compound	system	method	remark	number of electrons transferred from the defect to the electrode (Bader)	Bader charge of the C atom [e]
C interstitial in an Ru(0001)-electroded amorphous Al₂O₃ stack	d = 1.1 Å from the electrode's outermost plane, interface 1, 10.5×10¹³ cm^-2	DFT-HSE06	one site in one model; run without spin	-0.57	-0.64